Computed values

Formula	Space group	System	Theory	Remark	Result
Cu₈Au	No. 139	-	DFT-PBEsol	-	volume 12.0 Å³ per atom
Cu₃AsSe₄	No. 7	-	PBEsol+D3(BJ)	-	electronic density of states near the Fermi level (within about 0.4 eV) 0.610 states/eV per atom
Sb2S3	-	sheet, +1.6% uniaxial strain along a shortest lattice vector	DFT-r2SCAN	-	strain energy 1.314 meV/atom; 2D uniaxial stress σ (positive in tension) 0.632 N/m
Ge₉Si	No. 82	-	PET-OMAD-S (machine-learned potential)	-	bulk modulus K 67 GPa
Sn₅STe₄	No. 44	-1.5% isotropic strain within the (100) plane	DFT-r2SCAN	doubtful: the gap is so narrow that the bands may be crossed or inverted	calculated direct band gap 0.161 eV
InAl₅P₂As₄	No. 156	+2% [1-100] uniaxial strain	GW (G₀W₀@PBE)	-	calculated direct band gap 1.905 eV
CuC2N3	Cmcm	-	rev-vdW-DF2	-	volume 13.4 Å³ per atom
Ga₇As₅Sb₂	No. 160	-	GFN1-xTB (tight binding)	-	volume 25.5 Å³ per atom